Simulation summary

KTlTiF6 (P3m1, no. 156)
functional: LAK
remark: doubtful: it includes the strain energy of another functional's geometry
K2TiF6–Tl2TiF6 mixing energy (P-3m1 endmembers as reference): 8.859 meV/atom